First-principles data

| Crystal | Space group | System | Method | Result | experiment |
|---|---|---|---|---|---|
| tetragonal antiperovskite Li₂OHCl | - | - | r²SCAN+D4 | ΔEf -1.84 eV per atom | - |
| PdCdCs₂Br₆ | Fm-3m, cubic | - | r²SCAN+rVV10 | V/N 31.2 Å³ per atom | - |
| PSCl₃ | Pnma, orthorhombic | - | r²SCAN+D4 | magnetization M 0.00 Bohr magnetons per atom | - |
| CsNaPtP2 | Cmcm | - | r²SCAN+rVV10 | mass density 5.51 g/cc; energy relative to the most stable decomposition products 34 meV per atom; crystal binding energy relative to isolated atoms 3.66 eV per atom | - |
| CaCsPS₄ | P2₁, monoclinic | - | DFT-PBE | V/N 28.8 Å³ per atom | - |
| Hg₃IBr₅ | Cmc2₁, orthorhombic | - | r²SCAN+rVV10 | V/N 32.9 Å³ per atom | - |
| CsBiS2 | C2/c | - | r²SCAN+rVV10 | theoretical lowest direct bandgap 2.14 eV | CsBiS2 (β, CsSbS2 type, P21/c): band gap 1.43 eV |
| Y2TaReN6 | C2 | - | DFT (r2SCAN) | V/N 15.4 Å³ per atom | - |
| BeCaO₂ | P3₁21, trigonal | - | DFT (r2SCAN) | mass density 3.21 g/cc; crystal binding energy relative to isolated atoms 5.96 eV per atom | - |
| Be₄KAsSe₃ | Amm2, orthorhombic | - | DFT (r2SCAN) | mass density 3.25 g/cc; energy relative to the most stable decomposition products 28 meV per atom; crystal binding energy relative to isolated atoms 3.74 eV per atom | - |
| Na2FeO3 | C2 | species: O2 | DFT (r2SCAN) | ΔE for O₂ release 2.27 eV per molecule; weight fraction released as O₂ in the first step 3.6 % | - |
| MnCuK₂F₆ | P4/mbm, tetragonal | - | r²SCAN+U | ΔEf -2.73 eV per atom | - |
| CuMnCl4 | P21/c | - | r²SCAN+rVV10 | FM stabilisation energy against the most favourable competing order -57 meV per magnetic atom | - |
| Ga₂Ca₂O₅ | Ima2, orthorhombic | - | DFT (r2SCAN) | theoretical lowest direct bandgap 3.00 eV | - |
| Ba₄S₃Cl₂ | Cmcm, orthorhombic | - | DFT (r2SCAN) | ΔEf -2.50 eV per atom | - |
| CoNa₃H₆ | Fm-3m, cubic | - | DFT (r2SCAN) | mass density 2.28 g/cc; energy relative to the most stable decomposition products 20 meV per atom; crystal binding energy relative to isolated atoms 2.49 eV per atom | - |